{"compound": "AgAuS2", "space_group": "C2/m", "system": "(010) surface, 3.6 Å film", "method": "HSE06", "remark": "doubtful: it includes the strain energy of another functional's geometry", "surface energy per unit area [J m-2]": 0.58}